When the CH2CH2OH adsorbate on Ru(0001) precovered with ethylcyclopentadienyl at an areal density of 1.9 nm⁻² (1.59 nm² cell) is calculated with rev-vdW-DF2 (remark: this method missed its lab check on clean surfaces; the clean surface's cell may differ in width), the shift in adsorption energy vs. the clean surface (positive if weaker) is 0.22 eV. When MoCl5 on B-precovered Mo(110) (23.2 B/nm²) (1.12 nm² cell) is calculated with rev-vdW-DF2 (remark: this method missed its lab check on clean surfaces; an adsorbed state may be short-lived; it may split as it lands; it binds differently on the clean surface), the shift in adsorption energy vs. the clean surface (positive if weaker) is 5.02 eV.